First-principles data

r²SCAN+SOC predicts that Ga4AlSb4As (Imm2) has a formation enthalpy of -0.26 eV/atom.
MS1 gives Pb5SSeTe3 (R3m) a formation enthalpy of -0.41 eV/atom.